DFT results

bare Mo2N(001) in its β phase, ordered monolayer of the amine C18H39N (R-NH2 → RNH2*, R = octadecyl), 3.69 molecules/nm², 2 per cell
functional: optB88-vdW on rev-vdW-DF2 geometries
remark: not checked against measurements; r2SCAN+rVV10's magnetism here may be an artefact; the uncoated surface has a lower, rebuilt form
reaction energy per molecule (from the uncoated surface and the gas, negative if favourable): -3.26 eV

bare NiAl(110), ordered monolayer of the phosphonic acid C8H19O3P (R-PO(OH)2 → RPO3H* + ½ H2, R = octyl), 3.46 molecules per nm², 2 per cell
functional: r²SCAN+rVV10 on rev-vdW-DF2 geometries
remark: not checked against measurements
reaction energy per molecule (from the uncoated surface and the gas, negative if favourable): -2.87 eV
work function of the uncoated surface: 4.87 eV

hydroxylated monoclinic HfO2(001), with 7.6 bridging OH per nm², ordered monolayer of the aminosilane C14H16F17NSi (O-H* + R-SiMe2(NMe2) → O-SiMe2R* + HNMe2, R = 1H,1H,2H,2H-perfluorodecyl), 2.53 molecules per nm², 2 per cell
functional: BEEF-vdW on rev-vdW-DF2 geometries
remark: not checked against measurements
reaction energy per molecule (from the uncoated surface and the gas, negative if favourable): -1.28 eV

bare AlN(10-10), ordered monolayer of the alcohol C12H26O (R-OH → RO* + H*, R = dodecyl, H* on a surface anion), 2.59 molecules per nm², 2 per cell
functional: optB88-vdW on rev-vdW-DF2 geometries
remark: not checked against measurements
reaction energy per molecule (from the uncoated surface and the gas, negative if favourable): -4.52 eV

bare Ir(111), ordered monolayer of the carboxylic acid C13H10O2 (R-COOH → RCOO* + ½ H2, R = biphenyl-4-yl), 3.93 molecules per nm², 2 per cell
functional: rev-vdW-DF2
remark: not checked against measurements; a thicker slab probably binds a little more strongly
reaction energy per molecule (from the uncoated surface and the gas, negative if favourable): -1.40 eV
reaction energy per area (from the uncoated surface and the gas, negative if favourable): -5.5 eV/nm²

bare Al(111) surface, ordered monolayer of the phosphonic acid C6H7O3P (R-PO(OH)2 → RPO3H* + ½ H2, R = phenyl), 4.15 molecules/nm², 2 per cell
functional: optB88-vdW on rev-vdW-DF2 geometries
remark: not checked against measurements; a thicker slab binds a little more weakly
reaction energy per molecule (from the uncoated surface and the gas, negative if favourable): -3.11 eV

clean wz-ZnO(10-10) surface, ordered monolayer of the phosphonic acid C11H26NO3P (R-PO(OH)2 → RPO3H* + H*, R = 11-aminoundecyl, H* on a surface anion), 2.98 molecules/nm², 1 per cell
functional: r²SCAN+rVV10 on rev-vdW-DF2 geometries
remark: not checked against measurements
reaction energy per molecule (from the uncoated surface and the gas, negative if favourable): -4.34 eV

unfunctionalized RuAl(110), ordered monolayer of the carboxylic acid C12H22O2 (R-COOH → RCOO* + ½ H2, R = undec-10-enyl), 3.19 molecules/nm², 2 per cell
functional: BEEF-vdW on rev-vdW-DF2 geometries
remark: not checked against measurements; r2SCAN+rVV10's magnetism here may be an artefact
reaction energy per molecule (from the uncoated surface and the gas, negative if favourable): -1.66 eV
work function of the uncoated surface: 4.91 eV

bare Co(0001) surface, ordered monolayer of the phosphonic acid C18H39O3P (R-PO(OH)2 → RPO3* + H2, R = octadecyl), 4.76 molecules/nm², 1 per cell
functional: rev-vdW-DF2
remark: not checked against measurements
reaction energy per molecule (from the uncoated surface and the gas, negative if favourable): -2.85 eV
reaction energy per area (from the uncoated surface and the gas, negative if favourable): -13.6 eV/nm²
work function of the uncoated surface: 5.24 eV

OH-terminated 4H-SiC(0001), one OH per outermost Si atom, ordered monolayer of the silanetriol C11H24O3Si (O-H* + R-Si(OH)3 → O-Si(OH)2R* + H2O, R = undec-10-enyl), 4.07 molecules/nm², 1 per cell
functional: r²SCAN+rVV10 on rev-vdW-DF2 geometries
remark: not checked against measurements; on the hexagonally stacked one of this polytype's two terraces; the silanes aren't cross-linked
reaction energy per molecule (from the uncoated surface and the gas, negative if favourable): -1.25 eV

hydrogen-terminated silicon (111) surface with a single hydrogen atom on every outermost silicon atom, ordered monolayer of the alkene C13H24 (Si-H* + R-CH=CH2 → Si-CH2CH2R*, R = undec-10-enyl), 3.91 molecules/nm², 2 per cell
functional: optB88-vdW on rev-vdW-DF2 geometries
remark: not checked against measurements
reaction energy per molecule (from the uncoated surface and the gas, negative if favourable): -2.62 eV

bare rutile GeO2(110), ordered monolayer of the phosphonic acid C18H39O3P (R-PO(OH)2 → RPO3H* + H*, R = octadecyl, H* on a surface anion), 4.2 molecules per nm², 3 per cell
functional: optB88-vdW on rev-vdW-DF2 geometries
remark: not checked against measurements; sensitive to the slab's thickness; not every molecule is bonded to the surface; protons moved, so the layer isn't quite the equation's product
reaction energy per molecule (from the uncoated surface and the gas, negative if favourable): -4.55 eV